First-principles data

* Hf3BO (space group Pnma, orthorhombic), (0 1 1) slab: r²SCAN specific surface energy 2.34 J/m²
* PbBe8Ge7P16 (space group P-4, tetragonal), (1 1 2) slab: r²SCAN specific surface energy 1.10 J/m²
* Ga4HgAs4Se (space group R3m, rhombohedral), (11-20) slab: r2SCAN+rVV10 specific surface energy 0.69 J/m²
* α-GeTe (space group R3m, rhombohedral), (11-20) slab: r²SCAN specific surface energy 0.34 J/m²
* FeSb8(BF4)7F36 (space group Pm), (100) surface: r2SCAN+rVV10 specific surface energy 0.12 J/m²
* Co4YB (space group P6/mmm, hexagonal), (21-30) slab: r²SCAN specific surface energy 2.25 J/m²
* GaIn4As5 (space group I-4m2, tetragonal), (0 0 1) slab: r2SCAN+rVV10 specific surface energy 0.85 J/m²
* MnSi2 (space group Cmce), (100) surface: r²SCAN specific surface energy 1.77 J/m²